First-principles data

We ran GGA-PBEsol on orthorhombic Tl2PdCl3Br (space group Amm2) and found that its mean electron mass is 0.75 electron masses.
When orthorhombic NH4I (space group Imm2) is calculated with PET-MAD-S 1.6 (machine-learned potential), the volume is 16.5 Å³ per atom.